Computed values

| Crystal | Case | Method | Remark | C_Q(⁶⁷Zn) [MHz] |
|---|---|---|---|---|
| a-InGaZnO4 at a low density of 4.75 g/cm³ | Zn atom (bonded to 4 O; 3.83 Å from the defect) at interstitial H (charge -1; as H on metal; nearest metals Ga at 1.6 Å, In at 2.6 Å, Zn at 2.7 Å, In at 3.4 Å and Ga at 3.6 Å) | HSE06 on r²SCAN geometries | such values missed their lab check; a learned potential made the glass; usually not the lowest form at this charge | 24.1 |